Simulation summary

| Crystal | Space group | observed | Functional | Result |
|---|---|---|---|---|
| TiO₂ | I4̄2d | TiO2 (anatase, I41/amd): smallest direct gap = 3.5 eV | r2SCAN meta-GGA | calculated minimum vertical gap between the valence and conduction bands 2.70 eV |
| MgIn₂Te₄ | R3̄m | MgIn2Te4 (β-Cu2HgI4 type, I-42m): density = 5.39 g/cm³ | r²SCAN+rVV10 | ρ 5.31 g/cm³; energy above the convex hull of competing phases 11 meV per atom; crystal binding energy relative to isolated atoms 3.04 eV atom⁻¹ |
| PtGeS | P2₁3 | - | r2SCAN meta-GGA | net magnetic moment μ 0.00 Bohr magnetons per atom |
| CsCrI₃ | Pnnm | - | r²SCAN+rVV10 | calculated Eg 0.39 eV |